Hartree-Fock gives germanium substituting for aluminum (Ge_Al) in titanite-type CaAlSiO4F (1 out of 6) (remark: doubtful) a computed widest gap near the Fermi level of 9.086 eV.
PET-OMat-S (machine-learned potential) predicts that Sr2AuN (P2_1/m, monoclinic) has a bulk modulus of 44 GPa.
rVV10 predicts that Cd substituting for Sn (6-fold site) in Sn3O4 (P21/c) (1 in 12) has a substitution energy of 3.5 eV.
DFT-r2SCAN predicts that Mn4C (Pm-3m, cubic) has a density of states within about 0.4 eV of the Fermi level of 0.739 states/eV per atom, a spin polarisation near the Fermi level of -29.40 % and a largest spin moment on one atom of 4.000 μB.